According to r2SCAN meta-GGA, a neutral Si antisite on the Ge site (3-fold site) in SnSi4C3Ge2 (#156) (periodic cell with 30 atoms) has a density of electronic states g(E) within roughly 0.4 eV on either side of the Fermi level of 0.113 states/eV per atom.
According to DFT (PBEsol), Ni replacing Cu (next to 2 Co and 10 Cu) in CoCu4 (#12) (doped with 8.33% nickel) has a density of electronic states g(E) within roughly 0.4 eV on either side of the Fermi level of 0.766 states/eV per atom, a DOS spin polarization near E_F of -52.23 %, a total magnetic moment per cell of 4.632 μB and a largest atomic spin magnetic moment of 1.457 μB.
At the DFT (PBE) level, ZrTa4C5 (I4/m) shows a density of electronic states g(E) within roughly 0.4 eV on either side of the Fermi level of 0.294 states/eV per atom.
At the r²SCAN+D3(BJ)-ATM level, ordered Bi2Te0.25Se0.75 (#156) shows a density of electronic states g(E) within roughly 0.4 eV on either side of the Fermi level of 0.412 states/eV per atom.
According to DFT-LDA, Nb replacing W in WSnSe4 (#187) (substitution level 1/4) has a density of electronic states g(E) within roughly 0.4 eV on either side of the Fermi level of 0.361 states/eV per atom.
At the rev-vdW-DF2 level, In replacing Fe in CdI2-type FeI2 (substitution level 1/8) shows a density of electronic states g(E) within roughly 0.4 eV on either side of the Fermi level of 0.911 states/eV per atom, a DOS spin polarization near E_F of -11.00 %, a total magnetic moment per cell of 4.58 μB and a largest atomic spin magnetic moment of 3.340 μB.
According to optB88-vdW, the neutral H interstitial in hcp Li (periodic cell with 48 atoms) has a density of electronic states g(E) within roughly 0.4 eV on either side of the Fermi level of 0.420 states/eV per atom.
At the DFT (PBE) level, Pt substituting for Pd in Fe3CoPdNi (Amm2) (25% Pt) shows a density of electronic states g(E) within roughly 0.4 eV on either side of the Fermi level of 0.934 states/eV per atom, a DOS spin polarization near E_F of -52.05 %, a total magnetic moment per cell of 42.44 μB and a largest atomic spin magnetic moment of 2.846 μB.
At the r2SCAN meta-GGA level, CuNi11Al4 (#221) shows a density of electronic states g(E) within roughly 0.4 eV on either side of the Fermi level of 0.748 states/eV per atom and an enthalpy of mixing ΔH_mix from the Fm-3m end members Cu3Al and Ni3Al of -18.02 meV per atom.
According to DFT (PBE), Pt2GeSi (Pmn21) has a density of electronic states g(E) within roughly 0.4 eV on either side of the Fermi level of 0.252 states/eV per atom.
At the DFT (PBEsol) level, Si substituting for Ga (site 1 of 3) in Ga3AlN3P (P3m1) (8.33% Si) shows a density of electronic states g(E) within roughly 0.4 eV on either side of the Fermi level of 0.106 states/eV per atom.
According to DFT (PBE), Pd3IrPt2Ge3 (#6) has a density of electronic states g(E) within roughly 0.4 eV on either side of the Fermi level of 0.342 states/eV per atom.
At the r2SCAN meta-GGA level, Cu substituting for Pd in Ba2Pd4BiAs3 (I4mm) (25% Cu) shows a density of electronic states g(E) within roughly 0.4 eV on either side of the Fermi level of 0.303 states/eV per atom.
According to r²SCAN+D3(BJ)+SOC, Sb replacing S (next to 3 W) in WNbS2Se2 (#156) (substitution level 1/8) has a density of electronic states g(E) within roughly 0.4 eV on either side of the Fermi level of 0.470 states/eV per atom.
According to DFT-LDA, ordered Ti0.5Hf0.5Se2 (#164) has a density of electronic states g(E) within roughly 0.4 eV on either side of the Fermi level of 0.252 states/eV per atom.
According to DFT (PBEsol), Bi replacing Te in a sheet of Hf3S2Se2Te2 (substitution level 1/6) has a density of electronic states g(E) within roughly 0.4 eV on either side of the Fermi level of 0.234 states/eV per atom.